Crystal, Space group, Theory, Result
Sr2Ir3AuSn4, P-4m2, DFT-r2SCAN, first-neighbor distance r(Ir–Sn) 2.61 angstrom; first-neighbor distance r(Au–Sn) 2.71 angstrom; first-neighbor distance r(Sr–Sn) 3.50 angstrom
ordered Mg0.25Zn0.75Ni, "P4/mmm, no. 123", DFT-r2SCAN, C11 229 GPa; C12 82.8 GPa; C13 134 GPa; C33 168 GPa; C44 112 GPa; C66 75.9 GPa
Cs2CuPuBr6, "C2/m, no. 12", r2SCAN+U, energy above the convex hull 16 meV per atom; D_calc 4.83 g/cm³
IrAg2Zn5, "I4/mmm, no. 139", DFT-r2SCAN, avg. Bader vol. (Ir) 20.2 Å3; avg. Bader vol. (Ag) 17.3 Å3; avg. Bader vol. (Zn) 12.4 Å3
AcHTe, "P-6m2, no. 187", r2SCAN+rVV10, m_e* 0.28 m_e
Na3Ce2USe6, "C2/m, no. 12", r2SCAN+rVV10, m_e* 0.77 m_e
Zr6CuP2, "P-62m, no. 189", DFT-r2SCAN, N(E_F) 0.90 per eV per atom
La3FeCu, "C2/m, no. 12", DFT-r2SCAN, magnetic moment 0.55 μ_B/atom
Ca5FePb3, "P63/mcm, no. 193", DFT-r2SCAN, "unsigned on-site spin magnetic moment (Fe, w/ SOC) 3.33 μ_B"
barium zinc pyrophosphate (BaZnP2O7), "P-1, no. 2", DFT-r2SCAN, B_0 61 GPa
NiS3O9, "Cc, no. 9", r2SCAN+U, 3d-projected electron count per Ni site in the occupied bands 8.2; Ni 3d-band center vs. VBM (occupied states) -2.70 eV; 3p-projected electron count per S site in the occupied bands 1.6; S 3p-band center vs. VBM (occupied states) -6.00 eV; 2p-projected electron count per O site in the occupied bands 4.8; O 2p-band center vs. VBM (occupied states) -3.33 eV
ordered Al2CSe0.5S0.5, "I-4, no. 82", DFT-r2SCAN, bulk modulus divided by modulus of rigidity 1.62; speed of sound (longitudinal) 8.12 km s⁻¹; shear sound velocity 4.73 km s⁻¹; Debye sound velocity v_D 5.25 km s⁻¹; Θ_D 622 K; lower limit of lattice thermal conductivity 1.6 W m⁻¹ K⁻¹
NbPd12Al3, "P4/mmm, no. 123", DFT-r2SCAN, avg. Bader vol. (Nb) 12.4 Å3; avg. Bader vol. (Pd) 16.7 Å3; avg. Bader vol. (Al) 7.6 Å3
K3ErBi2S6, "C2/m, no. 12", r2SCAN+rVV10, m_e* 0.61 m_e
Zn2NiMn3O8, "C2/m, no. 12", r2SCAN+U, E_form -1.83 eV/atom
FeNi4, "I4/m, no. 87", DFT-r2SCAN, unscreened intraband plasma energy 6.30 eV; energy of the lowest-lying plasmon 11.65 eV; −ε_1/ε_2 at 633 nm 0.38; opaque-surface solar absorptance α_sol 30 %; visible transmittance T_vis at a film thickness of 10 nm 17 %; hyperbolic window width 0.00 eV